{"formula": "YAu2", "sg": "I4/mmm", "case": "(001) surface, 13.4 Å film", "xc": "LDA", "E_vac − E_F [eV]": 5.01}
{"formula": "tetragonal PtNi3 (100) surface", "sg": "I4/mmm, No. 139", "case": "slab thickness = 3.6 Å", "xc": "GGA-PBEsol", "E_vac − E_F [eV]": 5.34}
{"formula": "tetragonal TaIr2Cu (100) surface", "sg": "I4/mmm, No. 139", "case": "slab thickness = 5.9 Å", "xc": "GGA-PBEsol", "E_vac − E_F [eV]": 4.91}
{"formula": "rhombohedral Cu2Ni3Ge2 (10-11) surface", "sg": "R-3m, No. 166", "case": "slab thickness = 10.1 Å", "xc": "LDA", "E_vac − E_F [eV]": 4.92}
{"formula": "U2Ni2Sn", "sg": "P4/mbm", "case": "(100) surface, 6.7 Å film", "xc": "r²SCAN", "remark": "doubtful: this method may have relaxed the cell to another structure than the given one", "E_vac − E_F [eV]": 3.01}
{"formula": "orthorhombic TiNbO4 (100) surface", "sg": "Pmma, No. 51", "case": "slab thickness = 3.9 Å", "xc": "GGA-PBEsol", "E_vac − E_F [eV]": 3.75}
{"formula": "tetragonal CaY2Pd (110) surface", "sg": "P4/mmm, No. 123", "case": "slab thickness = 10.0 Å", "xc": "LDA", "E_vac − E_F [eV]": 3.13}
{"formula": "monoclinic Ba2In3Bi2 (100) surface", "sg": "C2/m, No. 12", "case": "slab thickness = 11.5 Å", "xc": "HSE", "E_vac − E_F [eV]": 3.30}
{"formula": "Hf2VC3", "sg": "I4/mmm", "case": "(110) surface, 9.0 Å film", "xc": "HSE12s", "E_vac − E_F [eV]": 3.69}
{"formula": "BiInSb2Te6", "case": "Br substituting for Te (next to 1 In and 2 Sb) in a sheet, 1 in 12", "xc": "HLE17", "remark": "doubtful", "E_vac − E_F [eV]": 5.48}
{"formula": "orthorhombic WPt2 (010) surface", "sg": "Immm, No. 71", "case": "slab thickness = 3.9 Å", "xc": "r2SCAN+SOC", "E_vac − E_F [eV]": 5.41}
{"formula": "tetragonal YNbSi (100) surface", "sg": "P4/nmm, No. 129", "case": "slab thickness = 7.9 Å", "xc": "r2SCAN+D3(BJ)", "E_vac − E_F [eV]": 3.66}
{"formula": "hexagonal Co2Pd (10-10) surface", "sg": "P-62m, No. 189", "case": "slab thickness = 11.7 Å", "xc": "HSE", "E_vac − E_F [eV]": 4.33}
{"formula": "rhombohedral SrCaPtAl (11-20) surface", "sg": "R3m, No. 160", "case": "slab thickness = 8.6 Å", "xc": "GGA-PBEsol", "E_vac − E_F [eV]": 3.26}
{"formula": "tetragonal Nb8W (110) surface", "sg": "I4/mmm, No. 139", "case": "slab thickness = 20.8 Å", "xc": "HSE", "E_vac − E_F [eV]": 4.67}
{"formula": "hexagonal Ti4SiC2As (11-20) surface", "sg": "P-6m2, No. 187", "case": "slab thickness = 6.2 Å", "xc": "GGA-PBEsol", "E_vac − E_F [eV]": 3.55}